First-principles data

* monoclinic Sb4SeTe5 in Cm, (010)-oriented surface, 6.3 Å thick film: PBE+D3(BJ) (remark: doubtful: it includes the strain energy of another functional's geometry) surface energy per unit area 0.59 J m⁻²
* trigonal VNb3C2 in P3m1, (11-20)-oriented surface, 4.6 Å thick film: r2SCAN surface energy per unit area 3.11 J m⁻²
* tetragonal CuBaTeF in P4/nmm, (100)-oriented surface, 8.6 Å thick film: MS2 (remark: doubtful: it includes the strain energy of another functional's geometry) surface energy per unit area 0.35 J m⁻²
* rhombohedral Al2NP in R3m, (11-20)-oriented surface, 3.5 Å thick film: PBEsol surface energy per unit area 0.53 J m⁻²
* cubic ReSTe in F-43m, (110)-oriented surface, 8.8 Å thick film: PBEsol surface energy per unit area 1.25 J m⁻²
* tetragonal Pd2CaP2 in I4/mmm, (100)-oriented surface, 8.2 Å thick film: r2SCAN+rVV10 (remark: doubtful: it includes the strain energy of another functional's geometry) surface energy per unit area 1.25 J m⁻²
* orthorhombic TiGeO4 in Pmn2_1, (100)-oriented surface, 4.4 Å thick film: MACE-MPA-0 (machine-learned potential) surface energy per unit area 1.60 J m⁻²
* rhombohedral ZnGeN2 in R3m, (11-20)-oriented surface, 4.8 Å thick film: PBEsol surface energy per unit area 1.46 J m⁻²